First-principles data

HISS gives ordered Mg₀.₂Cd₀.₈Se in R3m a volume of 28.0 Å³/atom.
DFT-r2SCAN gives Cu₂Ti in P6/mmm a volume of 13.0 Å³/atom.